Formula; Symmetry; Method; Calculated offset of the absorption onset above the band gap [eV]; Direct absorption onset at α = 10 μm⁻¹ [eV]; α at 589 nm (direct transitions only) [per μm]; η_max of an ideal 0.5 μm thick solar cell (direct transitions only) [%]
Bi2Sn6Se9; Cmcm; r²SCAN+rVV10 shifted to the HSE06 gap; 0.10; 1.16; 79; 6.8
Rb5CuO2Te; P4/mmm; r²SCAN+rVV10 shifted to the HSE06 gap; 0.53; 3.88; 0.00; 4.4
Sc2Pd2BiSb; Pm; r²SCAN shifted to the HSE06 gap with spin–orbit coupling; 0.63; 1.19; 38; 4.0
PuBr2Cl2; Cmmm; r²SCAN+rVV10 shifted to the HSE06 gap; 0.31; 2.54; 0.00; 12.3
Sr2PaP3; C2/m; r²SCAN+rVV10 shifted to the HSE06 gap; 0.21; 1.83; 27; 24.9
SrSn2Te3; P-3m1; r²SCAN+rVV10 shifted to the HSE06 gap; 0.29; 1.73; 29; 25.3
Ag3VSe2S2; Cmm2; r²SCAN+rVV10 shifted to the HSE06 gap; 0.46; 2.31; 2.7; 16.3
Na5PuS5; C2/m; r²SCAN shifted to the HSE06 gap; 0.14; 1.65; 7.0; 29.4
ordered CuIn0.5Ga0.5S2; I-42m; r²SCAN shifted to the HSE06 gap; 0.03; 2.75; 5.4; 31.1
MgZrN2; I41/amd; r²SCAN shifted to the HSE06 gap; 1.02; 3.29; 0.040; 6.4
K4VS4; P42/nmc; r²SCAN+rVV10 shifted to the HSE06 gap; 0.06; 2.86; 1.6; 9.2
CsMnSbS3; Cmcm; r²SCAN+rVV10 shifted to the HSE06 gap; 0.10; 1.11; 1.5; 26.7
Rb3Cu3As2; R-3m; r²SCAN+rVV10 shifted to the HSE06 gap; 0.11; 2.48; 0.24; 18.3
Cs4ZnP2; R-3m; r²SCAN+rVV10 shifted to the HSE06 gap; 0.63; 2.49; 0.090; 12.3
Ba3OsN3; P63/m; r²SCAN shifted to the HSE06 gap; 0.05; 0.61; 12; 13.9
Mg14ZnCrO16; Pmmm; r²SCAN+U shifted to the HSE06 gap; 0.88; 2.93; 0.00; 2.6